First-principles data

NH adsorption complex on clean Rh(111), non-dissociative adsorption, θ = 1.01 nm⁻²
functional: r2SCAN+rVV10
net Bader charge on the adsorbate: -0.53 e
work function change on adsorption: -0.31 eV
magnitude of the adsorbate's Hirshfeld spin moment: 0.00 μB

V_O–F complex near the a-SiO2/a-InGaZnO4 interface, model 2, 0.5 Å from interface 2 on the amorphous SiO2 side
functional: HSE06
remark: one site in one model
net spin moment (charge state +1): 0.00 μB
length of the F atom's shortest bond, to Si (charge state +1): 1.647 Å
intrinsic atomic orbital (IAO) charge of the F atom (charge state +1): -0.58 e